Simulation summary

Calculations on CuMn2O4 (#212) (temperature: 300) with r²SCAN+U (remark: without scattering by spins) yield a lattice thermal conductivity along the most conductive direction at 300 K (BTE, r2SCAN+U) of 5.43 W/m·K, a directionally averaged isotopically pure lattice thermal conductivity κ_lat at 300 K from the Boltzmann transport equation with r²SCAN+U of 5.44 W/m·K, a lattice thermal conductivity along the a axis at 300 K from the Boltzmann transport equation with r2SCAN+U of 5.43 W/m·K, a b-axis κ_L at 300 K from the phonon BTE with r2SCAN+U of 5.43 W/m·K and a c-axis lattice thermal conductivity at 300 K from the Boltzmann transport equation with r2SCAN+U of 5.43 W/m·K.
Calculations on MnPdSb6 (#12) with r²SCAN+DMFT at 600 K with a fixed double counting yield a relative resistivity variation (assumed scattering rate 1/τ → 0.1/τ) of 8 %, a S²σ (paramagnetic, DMFT, T = 600 K) of 0.5 μW/(cm K²) and a paramagnetic DMFT electronic thermal conductivity at 600 K of 6.8 W/m·K.